Computed values

O-site vacancy in 2:1 In:Zn amorphous oxide (cation atomic ratio), model 7 (168 atoms/cell) / DD-PBE0 (remark: a learned potential made the glass; not checked against measurements; corrected for the glass's own relaxation) / long-range migration barrier from the deepest site (charge +2): 1.25 eV